Computed values

GGA-PBE run on InGa5N6 in Cm finished: mean Ga–neighbor distance (4 nearest neighbors) = 1.984 Å
GGA-PBEsol run on cubic perovskite BaZrO3 finished: bulk modulus B = 161 GPa
GGA-PBEsol run on PbSiGe2 in P3m1 finished: length of lattice vector a = 4.137 Å, unit-cell parameter c = 6.971 Å, density = 6.115 g/cm3, average distance from each atom to its closest neighbor = 2.483 Å, shortest interatomic contact = 2.398 Å
r²SCAN run on BaMn2P2, (101)-oriented film, thickness ≈ 11 Å, Sb substituted for the outermost P finished: magnetic moment = 1.01 Bohr magnetons per atom
GGA-PBEsol run on TiPtGe2 in Pmn21, (1 0 0) surface plane, 3.7-Å-thick slab finished: E_vac − E_CBM = 4.23 eV
GGA-PBE run on PtHg2GaPb2 in R-3m, Zn substituting for Ga, 1 in 4 finished: length of lattice vector a = 4.723 Å, unit-cell parameter c = 24.23 Å, average bond length at the dopant site (8 nearest neighbors) = 2.903 Å, relative change in mean atomic volume = -0.939 %
RPBE run on fluorite-type CoSi2 in Fm-3m, (110) surface, 9.4 Å film finished: DOS within ~0.2 eV of E_F = 0.558 states/eV per atom
GGA-PBEsol run on HfPtSi in Pnma, neutral Si vacancy, 24-atom cell finished: mean radial displacement of the defect's first coordination shell (positive outward) = -0.071 Å, displacement d_max of the most displaced host atom = 0.159 Å
GGA-PBEsol run on NbS2 in P42/mnm, (001) surface, 9.9 Å film finished: average distance from each atom to its closest neighbor = 2.361 Å, distance between the top and bottom atomic planes of the slab = 8.720 Å, shortest interatomic contact = 2.286 Å
RPBE run on ordered Mg0.5Zn0.5Al2O4 in F-43m finished: atomic volume = 10.0 Å³ per atom
rev-vdW-DF2 run on ordered W0.5Mo0.5S2 in P-6m2, substitutional Bi on the W site, 1/4 substitution (remark: doubtful: it includes the strain energy of another functional's geometry) finished: substitution energy = 6.26 eV
PBE+D3 run on GeSiCSn in P3m1, As substituting for Sn, 1 in 9 (remark: doubtful: it includes the strain energy of another functional's geometry) finished: substitution energy = 1.33 eV